Calculated properties

When a slab model of the cubic ZrO2 (110) surface (Fm-3m, free-standing, 8 cation layers) (with 3 adsorbed H2O per face in a 36 Å² surface unit cell) is calculated with PBEsol on r²SCAN+rVV10 geometries (remark: the same calculation in r2SCAN+rVV10 missed its lab check; the film left that phase as it relaxed, and what it became depends on the search; rough, as the bare film leaves this phase), the energy change from the bare film (per H2O taken up, negative if favorable) is -1.295 eV.
When an unsupported 6-cation-layer HfO2 (001) slab cleaved from the tetragonal P42/nmc phase (indices for (a, b, c) = (3.6, 3.6, 5.2) Å, 4 H2O(ads) per 25 Å² on each side) is calculated with r²SCAN+rVV10 (remark: this method missed its lab check; the film left that phase as it relaxed, and what it became depends on the search), the energy change from the bare film (per H2O taken up, negative if favorable) is -1.261 eV.